DFT results

reaction Rh(EtCp)(CO)2* → Rh(CO)2* + (EtCp)* on Rh(111) by rev-vdW-DF2 (remark: it probably has a faster way to split; DFT didn't follow the whole path) => stretched Rh-C bond length in the TS geometry (bond breaking) 2.94 Å, magnitude of the imaginary vibrational wavenumber at the saddle point, slab kept rigid 99 1/cm, net QTAIM charge on the adsorbate in the transition state -0.36 e, ZPE difference between transition state and initial state -0.13 eV